Calculated properties

TaCo5(100) surface (Cmmm) (3.6 Å slab) was studied in PET-OMat-S (machine-learned potential), where its surface energy σ equals 2.6 J/m^2.